LC-ωPBE-D3(BJ)/SMD//B3LYP-D4 gives the aqueous reaction Br2 + Al(OH)2(AsH2)(H2O) → AsH2Br + AlBr(OH)2(H2O) (undissociated molecules at 1 mol/L in pure water, no explicit solvent) (remark: checked against only a few measurements) a Gibbs energy of reaction at 25 °C of -262.8 kJ/mol.
ωB97M-V/C-PCM//B3LYP-D4 predicts that the aqueous reaction NH2OH + SiF(OH)2(CH2SiH3) → SiH3(CH3) + SiF(OH)2(ONH2) (undissociated molecules at 1 mol/L in pure water, no explicit solvent) (remark: checked against only a few measurements) has a Gibbs energy of reaction at 25 °C of -78.6 kJ/mol.
r2SCAN-D4/SMD//B3LYP-D4 gives the solution-phase reaction SiF<sub>3</sub>(NHCH<sub>3</sub>) + HF → CH<sub>3</sub>(NH<sub>2</sub>) + SiF<sub>4</sub> (solvent: water) (un-ionized molecules at 1 M in pure water, without explicit solvation) (remark: checked against only a few measurements; the continuum hydrates HF too weakly) a Gibbs energy of reaction at 25 °C of -56.9 kJ/mol.
ωB97M-V/SMD//B3LYP-D4 predicts that the solution-phase reaction Si(OH)<sub>2</sub>(CH<sub>3</sub>)(OSiH<sub>3</sub>) + S(O)<sub>2</sub>(OH)(OOH) → Si(OH)<sub>2</sub>(OCH<sub>3</sub>)(OSiH<sub>3</sub>) + H<sub>2</sub>SO<sub>4</sub> (solvent: water) (un-ionized molecules at 1 M in pure water, without explicit solvation) (remark: checked against only a few measurements) has a Gibbs energy of reaction at 25 °C of -349.0 kJ/mol and an electronic energy of reaction of -355.1 kJ/mol.
LC-ωPBE-D3(BJ)/SMD//B3LYP-D4 gives the aqueous reaction NH2OH + SiH2(OH)(SbH2) → SiH2(OH)(ONH2) + SbH3 (undissociated molecules at 1 mol/L in pure water, no explicit solvent) (remark: checked against only a few measurements) a Gibbs energy of reaction at 25 °C of -64.4 kJ/mol.
LC-ωPBE-D3(BJ)/SMD//B3LYP-D4 gives the formation of P(O)(OH)<sub>2</sub>(OGe(GeH<sub>3</sub>)<sub>3</sub>) and GeH<sub>3</sub>(OH) from H<sub>3</sub>PO<sub>4</sub> and Ge(GeH<sub>3</sub>)<sub>3</sub>(OGeH<sub>3</sub>) in water (un-ionized molecules at 1 M in pure water, without explicit solvation) (remark: checked against only a few measurements) a Gibbs energy of reaction at 25 °C of -22.6 kJ/mol.
DLPNO-CCSD(T)/CBS//B3LYP-D4 plus ωB97M-V/SMD solvation predicts that the aqueous reaction CH3C(O)OOH + Si(OH)3(Si(GeH3)2(SiH3)) → CH3COOH + Si(OH)3(OSi(GeH3)2(SiH3)) (undissociated molecules at 1 mol/L in pure water, no explicit solvent) (remark: checked against only a few measurements) has a Gibbs energy of reaction at 25 °C of -523.0 kJ/mol.